## cobalt nickel silicide (CoNiSi2) (Pmm2), (110) surface plane, slab thickness = 4.4 Å
PET-OMat-S (machine-learned potential) results
E_surf: 1.16 J/m²